Simulation summary

At the r2SCAN level, a (1 0 1) slab of Hf3B4 (space group Immm, orthorhombic) (outermost layer half a layer of B, subsurface Hf) shows a work function Φ of 3.95 eV.